First-principles data

* BiBaSbO6 (P312, #149): SevenNet-0 (machine-learned potential) (remark: without LO-TO splitting) highest-frequency Γ mode without LO–TO splitting 581 cm⁻¹
* Ga2ZnCuIr4 (P4/mmm, #123): PET-MAD-S 1.6 (machine-learned potential) (remark: without LO-TO splitting) highest-frequency Γ mode without LO–TO splitting 245 cm⁻¹
* Ti2N2BrI (Pmm2, #25): PET-OMAD-S+D3(BJ) (machine-learned potential) (remark: without LO-TO splitting) highest-frequency Γ mode without LO–TO splitting 631 cm⁻¹
* Co3Cu (P-6m2, #187): MACE-MPA-0 (machine-learned potential) (remark: without LO-TO splitting) highest-frequency Γ mode without LO–TO splitting 245 cm⁻¹
* PdRh2Cu4Cr (P-4m2, #115): PET-OMat-S (machine-learned potential) (remark: without LO-TO splitting) highest-frequency Γ mode without LO–TO splitting 259 cm⁻¹
* AlNaSi (P4/nmm, #129), +2% biaxial strain in the (001) plane, other dimensions held: PET-OMat-S (machine-learned potential) (remark: without LO-TO splitting) highest-frequency Γ mode without LO–TO splitting 362 cm⁻¹
* Ag3Ti2 (P4/nmm, #129): PET-OMat-S (machine-learned potential) (remark: without LO-TO splitting) highest-frequency Γ mode without LO–TO splitting 269 cm⁻¹
* HfAl3C2N2 (C2/m): PET-OMat-S (machine-learned potential) (remark: without LO-TO splitting) highest-frequency Γ mode without LO–TO splitting 714 cm⁻¹
* LuYAsSb (R3m): MACE-MPA-0 (machine-learned potential) (remark: without LO-TO splitting) highest-frequency Γ mode without LO–TO splitting 171 cm⁻¹
* ScTi2N (R3m, #160): MACE-MPA-0 (machine-learned potential) (remark: without LO-TO splitting) highest-frequency Γ mode without LO–TO splitting 513 cm⁻¹
* TaZrYO6 (P-31c, #163): DFT-PBEsol (remark: without LO-TO splitting) highest-frequency Γ mode without LO–TO splitting 735 cm⁻¹
* C2H5Cl (P21/c, #14): rVV10 (remark: without LO-TO splitting) highest-frequency Γ mode without LO–TO splitting 3082 cm⁻¹
* Ag2BaGeSe2Te2 (Fmm2, #42): PET-OMAD-S (machine-learned potential) (remark: without LO-TO splitting) highest-frequency Γ mode without LO–TO splitting 262 cm⁻¹
* BiHgP (R3m, #160): DFT (LDA) (remark: without LO-TO splitting) highest-frequency Γ mode without LO–TO splitting 221 cm⁻¹
* AlCu6Zr (P4/mmm, #123): DFT-PBEsol (remark: without LO-TO splitting) highest-frequency Γ mode without LO–TO splitting 297 cm⁻¹
* SnInCuSe4 (Imma, #74): PET-OMat-S (machine-learned potential) (remark: without LO-TO splitting) highest-frequency Γ mode without LO–TO splitting 206 cm⁻¹